r2SCAN gives thallium arsenic selenide (Tl3AsSe3) (R3m, #160) an elastic constant C66 of 4.8 GPa.
Experiment gives GdPdBi (F-43m) a Young's modulus of 102 GPa (half-Heusler, polycrystal, spark plasma sintered, PEM). BEEF-vdW gives half-Heusler GdPdBi an aggregate shear modulus of 31.3 GPa, an isotropic Young's modulus of 81.2 GPa, an effective isotropic Poisson ratio of 0.298, an elastic constant C11 of 107 GPa, an elastic constant C12 of 46.9 GPa and an elastic constant C13 of 46.9 GPa.